{"compound": "a-GaZnO (Ga:Zn = 2:1)", "system": "O atom (bonded to 3 Zn; 2.89 Å from the defect) at an O vacancy holding one H (charge +1; as H on metal; the missing O was bonded to 2 Ga and 2 Zn; nearest metals Ga at 1.8 Å, Zn at 2.1 Å, Ga at 2.4 Å, Zn at 2.6 Å and Ga at 3.4 Å)", "method": "LAK on r²SCAN geometries", "remark": "such values missed their lab check; a learned potential made the glass", "quadrupole coupling C_Q of ¹⁷O [MHz]": 4.68}
{"compound": "amorphous Al2O3 surface with an OH density of 7.2 nm⁻²", "system": "reaction O-H* + SiMe2(nBu)(NMe2) → O-SiMe2(nBu)* + HNMe2 (SiMe2(nBu)(NMe2) = butyl(dimethylamino)dimethylsilane), 2.22 nm² supercell", "method": "HSE06-D3(BJ)//r²SCAN+rVV10", "remark": "not checked against measurements; one patch of a glass that a learned potential made; the slab has a lower form", "reaction energy (from the separated reactants to the adsorbed products) [eV]": -1.71, "reaction energy (from the separated reactants to the separated products) [eV]": -1.29, "desorption energy of the gaseous product [eV]": 0.43}
{"compound": "a bilayer of α-In2Se3 (fourfold side up) on α-In2Se3 (fourfold side down) sliding from AbBcA BaCcB to AbBcA CbAaC stacking", "system": "sites lettered from the bottom, anions in capitals", "method": "DFT-LDA", "remark": "not checked against measurements", "2D elastic constant C11 of one layer [N/m]": 71.7, "2D elastic constant C12 of one layer [N/m]": 30.3}
{"compound": "CH3CH2OH(a) → CH3CH2O(a) + H(a) on the Rh(111) facet", "method": "optB88-vdW//rev-vdW-DF2", "remark": "the same calculation in rev-vdW-DF2 missed its lab check", "activation barrier from the adsorbed reactant [eV]": 0.85, "energy of the transition state relative to the gas-phase reactant [eV]": 0.04}
{"compound": "carbon incorporated interstitially at the coincidence phase boundary between (110)-oriented RuAl and (0001)-oriented titanium", "system": "1.26 nm² of interface per solute atom, supercell with 10:18 surface cells, rotation angle 5.3°, in-plane strains in Ti of -2.2% and -4.2%", "method": "r2SCAN meta-GGA", "remark": "not checked against measurements; an idealized interface, with no sites tried inside the Ti; a lower, rearranged form isn't counted; the conductor would break within itself first", "free-surface segregation energy from an interstitial site in bulk RuAl (negative if bound) (solute on the Ti fracture surface) [eV]": -1.50}
{"compound": "CH4 adsorbed on Ir(111), with a quarter layer of O in fcc hollows (2×2)", "system": "coverage 0.98 per nm², intact", "method": "vdW-DF2", "remark": "not checked against measurements", "adsorption energy (negative if bound) [eV]": -0.18}
{"compound": "PSG with a cation fraction P/(P + Si) of 1/9 (model Si32P4O74)", "system": "reaction P-O + H2 → P-H + H-O of one molecule with one P-O bond, one bond selected for low product energy, r = 1.58 Å, CN(attacked P) = 4 O, CN(leaving O) = 1 P + 1 Si, angle at the leaving atom 147°", "method": "r²SCAN on r²SCAN+rVV10 geometries", "remark": "not checked against measurements; the glass is a bond-switching model", "energy of the molecule beside the bond before it reacts (relative to the free gas and the empty glass) [eV]": 0.05}
{"compound": "an isolated pair of neutral Zn and Te atoms", "system": "lowest electronic state found, the interaction energy over the bare nuclei's repulsion", "method": "scalar-relativistic r²SCAN", "remark": "not checked against measurements", "screening function (2.2 Å apart)": -8.06e-05, "screening function (2.4 Å apart)": -9.91e-05}
{"compound": "free-standing (-111) slab of monoclinic (P21/c) ZrO2 with 5 cation layers", "system": "NH groups replacing surface oxygen one for one, 4 per 44 Å² on each face", "method": "one-shot HSE06 on r²SCAN+rVV10 orbitals and geometries", "remark": "this method missed its lab check; sensitive to the arrangement of H; the k-mesh can miss a band edge", "ionisation energy (from the bulk band edge, mean of both faces) [eV]": 6.18}
{"compound": "bare Pt(111)", "system": "one impact of a neutral 4 eV Xe atom, incident at 45° from the normal, on a line that passes 1.59 Å from Pt at the top and 1.69 Å from Pt at the top, slab at 0 K, depths below the host's highest atom, negative above it", "method": "r²SCAN molecular dynamics", "remark": "one trajectory, not a mean", "depth of the projectile (at 1.3 fs) [Å]": -4.24, "depth of the projectile (at 27.2 fs) [Å]": -3.79, "depth of the projectile (at 53.6 fs) [Å]": -3.33, "depth of the projectile (at 80.2 fs) [Å]": -2.86, "depth of the projectile (at 107.7 fs) [Å]": -2.42, "depth of the projectile (at 137.3 fs) [Å]": -2.07}
{"compound": "nitrogen interstitial at the Σ5 (210)[001] symmetric tilt GB in RuAl (CsCl structure type)", "system": "solute concentration at the boundary of 1 atom/1.19 nm²", "method": "RPBE", "remark": "not checked against measurements", "segregation energy from an interstitial site in bulk RuAl (negative if bound) (most stable site) [eV]": -0.13}
{"compound": "a-InGaZnO (In:Ga:Zn = 2:2:1)", "system": "In atom (bonded to 6 O; 3.84 Å from the defect) at interstitial H (charge +1; as a hydroxyl; nearest metals Ga at 2.3 Å, Ga at 2.4 Å, Ga at 2.6 Å, Zn at 2.7 Å and In at 2.7 Å)", "method": "LAK on r²SCAN geometries", "remark": "such values missed their lab check, which had only other elements; a learned potential made the glass", "quadrupole coupling C_Q of ¹¹⁵In [MHz]": 127}
{"compound": "the gas-phase dissociation GaH3(PH3)⁻ (rearranged) → GaH2(PH3)⁻ + H", "method": "ωB97M-V//ωB97X-D3(BJ)", "remark": "not checked against measurements", "dissociation energy at 0 K [eV]": 2.50}
{"compound": "bare (111)-oriented copper surface", "system": "Si atom (in H2ISi; bonded to 2 H and I, and to 3 Cu of the surface) of reacted SiH2I2 (split into H2ISi (on Cu) and I (on Cu)), coverage 1.14 × 10¹⁴ cm⁻²", "method": "r²SCAN ΔSCF on r²SCAN+rVV10 geometries", "remark": "not checked against measurements; other products may be lower", "core-level Si 2p3/2 binding-energy shift (relative to Si bonded to 2 H and 2 I in gaseous SiH2I2, after adding the adsorbate-free surface's work function) [eV]": -3.28, "initial-state part of the Si 2p3/2 shift (relative to Si bonded to 2 H and 2 I in gaseous SiH2I2, after adding the adsorbate-free surface's work function) [eV]": -0.37, "final-state (screening) part of the Si 2p3/2 shift (relative to Si bonded to 2 H and 2 I in gaseous SiH2I2, after adding the adsorbate-free surface's work function) [eV]": -2.91}
{"compound": "formation of CH4* and Al* from Al(CH3)* and H* on Mo(111)", "method": "RPBE//rev-vdW-DF2", "activation barrier from the separately adsorbed reactants [eV]": 0.78}
{"compound": "free-standing (-101) slab of monoclinic (P21/c) HfO2 with 8 cation layers", "system": "H2O uptake: 3 per 35 Å² per face", "method": "r²SCAN+rVV10", "remark": "not checked against measurements; sensitive to the arrangement of H", "mean bond length in cation layer 1 (counted from the face with the higher vacuum level) [Å]": 2.130, "mean bond length in cation layer 2 (counted from the face with the higher vacuum level) [Å]": 2.128, "mean bond length in cation layer 3 (counted from the face with the higher vacuum level) [Å]": 2.125, "mean bond length in cation layer 4 (counted from the face with the higher vacuum level) [Å]": 2.124, "mean bond length in cation layer 5 (counted from the face with the higher vacuum level) [Å]": 2.124, "mean bond length in cation layer 6 (counted from the face with the higher vacuum level) [Å]": 2.122}